DFT results

Task: estimate the HSE06 result for KSePS (Cc, no. 9).
Answer: directional harmonic mean hole mass ⟨1/m_h*⟩⁻¹ 1.782 m₀ and frequency of the highest optical mode at Γ in the computed cell 562.6 1/cm

Q: What does MVS give for TiSi3C4 (Amm2, no. 38) (remark: doubtful)?
A: The directional harmonic mean hole mass ⟨1/m_h*⟩⁻¹ is 1.996 m₀.

Task: estimate the sX-LDA result for Bi4P2S3 (P-3m1, no. 164) (remark: doubtful).
Answer: directional harmonic mean hole mass ⟨1/m_h*⟩⁻¹ 0.814 m₀

Q: What does mBJ give for MgCaSe2 (R3m) (remark: doubtful)?
A: The directional harmonic mean hole mass ⟨1/m_h*⟩⁻¹ is 1.957 m₀.

Task: estimate the r2SCAN+rVV10 result for YCd2BiO6 (R3, no. 146).
Answer: directional harmonic mean hole mass ⟨1/m_h*⟩⁻¹ 3.489 m₀

Task: estimate the r2SCAN+rVV10 result for ordered Ga0.625In0.375P (P3m1, no. 156).
Answer: directional harmonic mean hole mass ⟨1/m_h*⟩⁻¹ 0.313 m₀

Q: What does r2SCAN+rVV10 give for Ca3SiO5 (P-43m) (remark: doubtful)?
A: The directional harmonic mean hole mass ⟨1/m_h*⟩⁻¹ is 2.350 m₀.

Task: estimate the HSEsol result for Sr2LuFeO6 (Fm-3m, no. 225) (remark: not the ground state; doubtful).
Answer: directional harmonic mean hole mass ⟨1/m_h*⟩⁻¹ 1.330 m₀

Q: What does PBEsol give for NaCaLaCl6 (P3, no. 143) (remark: doubtful)?
A: The directional harmonic mean hole mass ⟨1/m_h*⟩⁻¹ is 1.060 m₀.

Q: What does r2SCAN+D3(BJ) give for Li2InYSe4 (P2/m, no. 10)?
A: The directional harmonic mean hole mass ⟨1/m_h*⟩⁻¹ is 0.578 m₀.

Q: What does r2SCAN give for IrTaO4 (I41md, no. 109)?
A: The directional harmonic mean hole mass ⟨1/m_h*⟩⁻¹ is 1.242 m₀.

Task: estimate the rVV10 result for HfPt2Se5Te (Cm, no. 8) (remark: doubtful: the gap is so narrow that the bands may be inverted).
Answer: directional harmonic mean hole mass ⟨1/m_h*⟩⁻¹ 0.626 m₀

Q: What does r2SCAN give for SrSeF6 (C2/m, no. 12) (remark: doubtful)?
A: The directional harmonic mean hole mass ⟨1/m_h*⟩⁻¹ is 1.751 m₀.

Q: What does PBEsol give for BeZn4Se2Te3 (Cm, no. 8)?
A: The directional harmonic mean hole mass ⟨1/m_h*⟩⁻¹ is 0.370 m₀.

Q: What does PBEsol give for LuCuO2 (P63/mmc)?
A: The directional harmonic mean hole mass ⟨1/m_h*⟩⁻¹ is 1.387 m₀, the G_Hill is 37.66 GPa, the Young's modulus (Voigt–Reuss–Hill average) is 103.3 GPa, the elastic stiffness constant C11 is 197.0 GPa and the elastic stiffness constant C12 is 68.39 GPa.

Task: estimate the WC result for KNaLi2Se2 (P4mm) (remark: doubtful).
Answer: directional harmonic mean hole mass ⟨1/m_h*⟩⁻¹ 0.682 m₀

Task: estimate the LDA result for SrCaNBr (R-3m) (remark: doubtful).
Answer: directional harmonic mean hole mass ⟨1/m_h*⟩⁻¹ 2.016 m₀

Task: estimate the r2SCAN result for Tl2HSBr (P21/m, no. 11).
Answer: directional harmonic mean hole mass ⟨1/m_h*⟩⁻¹ 0.821 m₀

Task: estimate the HSE06 result for CdIn2SiO6 (R3, no. 146) (remark: doubtful).
Answer: directional harmonic mean hole mass ⟨1/m_h*⟩⁻¹ 1.485 m₀

Task: estimate the HISS result for RbSiH3 (P21/m, no. 11).
Answer: directional harmonic mean hole mass ⟨1/m_h*⟩⁻¹ 0.995 m₀, G_Hill 6.82 GPa, Young's modulus (Voigt–Reuss–Hill average) 16.94 GPa, isotropic Poisson ratio (VRH) 0.242, isotropic aggregate V_P 3.089 km s⁻¹ and shear sound speed (polycrystalline) 1.801 km s⁻¹

Q: What does LDA give for PbCd2Te3 (Imm2, no. 44) (remark: doubtful)?
A: The directional harmonic mean hole mass ⟨1/m_h*⟩⁻¹ is 0.471 m₀.

Q: What does LDA give for InGaAl3Sb5 (Imm2, no. 44)?
A: The directional harmonic mean hole mass ⟨1/m_h*⟩⁻¹ is 0.090 m₀.

Task: estimate the r2SCAN+SOC result for Ag2MgGeSe2Te2 (C2, no. 5).
Answer: directional harmonic mean hole mass ⟨1/m_h*⟩⁻¹ 0.202 m₀

Task: estimate the HLE17 result for In2Ga2TeSeS2 (Cm, no. 8).
Answer: directional harmonic mean hole mass ⟨1/m_h*⟩⁻¹ 0.408 m₀

Q: What does PBEsol+SOC give for Rb2AuH5 (I4mm, no. 107) (remark: doubtful)?
A: The directional harmonic mean hole mass ⟨1/m_h*⟩⁻¹ is 2.364 m₀.

Task: estimate the r2SCAN+D4 result for Ga3BP4 (R3m, no. 160).
Answer: directional harmonic mean hole mass ⟨1/m_h*⟩⁻¹ 0.240 m₀

Task: estimate the r2SCAN+D4 result for K2AsOF5 (I4mm, no. 107) (remark: doubtful).
Answer: directional harmonic mean hole mass ⟨1/m_h*⟩⁻¹ 3.638 m₀

Q: What does r2SCAN+D3(BJ)-ATM give for Cs3KPt2H4 (P-4m2, no. 115)?
A: The directional harmonic mean hole mass ⟨1/m_h*⟩⁻¹ is 4.329 m₀.

Task: estimate the HSE06 result for Sr2RuTlO6 (Fm-3m, no. 225) (remark: not the ground state).
Answer: directional harmonic mean hole mass ⟨1/m_h*⟩⁻¹ 1.833 m₀ and largest local spin magnetic moment μ_spin 1.856 Bohr magnetons

Task: estimate the WC result for Sr2AuP (Fm-3m, no. 225).
Answer: directional harmonic mean hole mass ⟨1/m_h*⟩⁻¹ 0.156 m₀

Task: estimate the HSE06 result for SnGe2SiO8 (P-4, no. 81) (remark: doubtful).
Answer: directional harmonic mean hole mass ⟨1/m_h*⟩⁻¹ 2.771 m₀

Task: estimate the r2SCAN result for ordered Mg0.8Zn0.2Se (I-4m2, no. 119).
Answer: directional harmonic mean hole mass ⟨1/m_h*⟩⁻¹ 0.588 m₀